Computed values

When BeZnMg₆S₈ (beryllium zinc magnesium sulfide) (Amm2) is calculated with HSE06, the ΔH_mix relative to BeMg₃S₄ (I4̄2m) and ZnMg₃S₄ (I4̄2m) is 5.911 meV atom⁻¹.